DFT results

| Compound | Space group | Case | Method | Remark | Incompressibility [GPa] | experimental value |
|---|---|---|---|---|---|---|
| VTaC2 | P4/mmm | - | GGA-PBE | - | 308 | - |
| WZ InP | - | - | r²SCAN | - | 68 | InP (F-43m): bulk modulus = 72.9 GPa |
| RhCo$_{4}$Ag | P$\bar{6}$ | - | MACE-MPA-0 (machine-learned potential) | - | 153 | - |
| Mg$_{6}$ZnO$_{7}$ | C2/m | - | SevenNet-l3i5 (machine-learned potential) | - | 143 | - |
| HfNb$_{2}$TiO$_{8}$ | Cmm2 | - | MACE-MPA-0 (machine-learned potential) | - | 195 | - |
| Nb$_{4}$Al$_{3}$C$_{6}$ | P6$_{3}$/mmc | - | MACE-MPA-0 (machine-learned potential) | - | 257 | - |
| Fe4Ni | I4/mmm | - | PET-OMat-S (machine-learned potential) | - | 143 | Fe0.8Ni0.2 (alloy, ε (hcp), P63/mmc): bulk modulus = 171.8 GPa (high-pressure phase, extrapolated to zero pressure, diamond-anvil XRD) |
| HfTiSSe$_{3}$ | P3m1 | on the lattice of HfZrSSe3 | PBE+D3(BJ) | - | 24 | - |
| RbSrI$_{3}$ | Pnma | - | PET-OMAD-S+D3(BJ) (machine-learned potential) | doubtful: it relaxed to a cell whose proportions differ from the given one's by over 8% | 16 | - |
| MgHgSeTe | Pmm2 | - | GGA-PBE | - | 38 | - |
| ordered In0.25Ga0.25Al0.5N | P-42m, tetragonal | - | GGA-PBE | - | 167 | - |
| antiperovskite La$_{3}$InC | - | - | PET-OMat-S (machine-learned potential) | - | 53 | - |